compound & symmetry & system & method & remark & substitutional energy [eV] \\
\hline
A15 niobium-three-tin & Pm$\bar{3}$n, cubic & Sb$_{\mathrm{Sn}}$ defect, 1 in 8 & PBEsol & - & -0.47 \\
Rh$_{3}$HfB & Pm$\bar{3}$m, cubic & Sc$_{\mathrm{Hf}}$ defect, 1 in 7 & HSE06 & doubtful: it includes the strain energy of another functional's geometry & -0.19 \\
Ga$_{5}$HfMg$_{2}$ & C2/m, monoclinic & Sn$_{\mathrm{Ga}}$ defect (next to 8 Ga and 4 Hf), 1 in 20 & BEEF-vdW & doubtful: it includes the strain energy of another functional's geometry & 0.67 \\
Zr$_{4}$O & R$\bar{3}$, rhombohedral & Cl$_{\mathrm{O}}$ defect (site 1 of 2), 1 in 6 & PBEsol & doubtful: two programs disagree under PBEsol & 4.29 \\
Pt5SSe4Te5 & P3m1 & Br substituting for Se (site 4 of 4), 1 in 12 & r2SCAN+D3(BJ) & - & 0.22 \\
In$_{2}$ScYN$_{4}$ & C2/m, monoclinic & Lu$_{\mathrm{Sc}}$ defect, 1 in 4 & SevenNet-l3i5+D3(BJ) (machine-learned potential) & - & -0.17 \\
C15 Ir$_{2}$Sc & Fd$\bar{3}$m, cubic & Lu$_{\mathrm{Sc}}$ defect, 1 in 8 & LDA & doubtful: it includes the strain energy of another functional's geometry & -0.17 \\
RhTa & P4/nmm, tetragonal & Hf$_{\mathrm{Ta}}$ defect, 1 in 16 & r2SCAN+SOC & doubtful: it includes the strain energy of another functional's geometry & -0.19 \\